Bis(cyclopentadienyl)ruthenium adsorbed on a full inhibitor layer of acetic acid (bound by AcOH + OH* → C2H3O2* + H2O; 0.7 per nm²) on SiOCH, modeled as methylated amorphous SiO2 with 2.8 Si-CH3 and 1.4 OH per nm² (lateral cell area: 1.45 nm²) was studied in rev-vdW-DF2//r2SCAN+rVV10 (remark: not checked against measurements; one patch of a glass that a learned potential made; the slab may have a lower form), where its molecular ΔE_ads (negative for binding) equals -0.51 eV.

Within optB88-vdW//r2SCAN+rVV10, FC6H4NH2 adsorbed on amorphous Si3N4 with 4.3 NH2 and 4.3 NH per nm² (1.16 nm² cell) (remark: not checked against measurements; one patch of a glass that a learned potential made; the reference surface relaxed to a lower form; the slab has a lower form) is found to have a molecular ΔE_ads (negative for binding) of -1.01 eV.

H2O adsorbed on a full inhibitor layer of acetic acid (bound by AcOH → C2H3O* + O* + ½ H2; 3.9 per nm²) on clean (110) surface of molybdenum (lateral cell area: 1.54 nm²) was studied in optB88-vdW//r2SCAN+rVV10 (remark: r2SCAN+rVV10 missed its lab check on layers' densities and losses), where its molecular ΔE_ads (negative for binding) equals -0.49 eV.

Bis(ethylcyclopentadienyl)ruthenium adsorbed on a full inhibitor layer of hexanethiol (bound by HexSH → C6H13S* + ½ H2; 6.1 per nm²), less one molecule per cell, on bare Cu(111) (1.48 nm² cell) was studied in rev-vdW-DF2//r2SCAN+rVV10 (remark: not checked against measurements), where its molecular ΔE_ads (negative for binding) equals -0.54 eV.

Bis(cyclopentadienyl)ruthenium adsorbed on a full inhibitor layer of pyridine (bound by pyridine → C5H4N* + ½ H2; 4.5 per nm²), less one molecule per cell, on bare TiN(100) (1.78 nm² cell) was studied in optB88-vdW//r2SCAN+rVV10 (remark: not checked against measurements), where its molecular ΔE_ads (negative for binding) equals -0.72 eV.

WF6 adsorbed on amorphous Al2O3 surface with an OH density of 7.2 nm⁻² (lateral cell area: 1.11 nm²) was studied in optB88-vdW//r2SCAN+rVV10 (remark: not checked against measurements; includes a surface proton's move; one patch of a glass that a learned potential made; the slab has a lower form), where its molecular ΔE_ads (negative for binding) equals -1.66 eV.

Bis(acetylacetonato)dioxomolybdenum adsorbed on a full inhibitor layer of aniline (bound by aniline → C6H6N* + ½ H2; 2.0 per nm²), less one molecule per cell, on clean (110) surface of tungsten (lateral cell area: 1.48 nm²) was studied in rev-vdW-DF2//r2SCAN+rVV10 (remark: not checked against measurements), where its molecular ΔE_ads (negative for binding) equals -5.28 eV.

Within r2SCAN+rVV10, tetrakis(dimethylamido)hafnium adsorbed on a full inhibitor layer of bis(dimethylamino)dimethylsilane (bound by SiMe2(NMe2)2 → SiC6H17N2* + ½ H2; 1.9 per nm²), less one molecule per cell, on clean (0001) surface of ruthenium (lateral cell area: 1.57 nm²) (remark: not checked against measurements) is found to have a molecular ΔE_ads (negative for binding) of -1.20 eV.

Within HSE06-D3(BJ)//r2SCAN+rVV10, MoO2Cl2 adsorbed on a full inhibitor layer of aniline (bound by aniline + OH* → C6H6N* + H2O; 4.2 per nm²), less one molecule per cell, on amorphous HfO2 surface with an OH density of 6.7 nm⁻² (lateral cell area: 1.19 nm²) (remark: not checked against measurements; includes a rearrangement of the surface; one patch of a glass that a learned potential made; the adsorbed precursor has a lower state, perhaps behind a barrier) is found to have a molecular ΔE_ads (negative for binding) of -1.29 eV.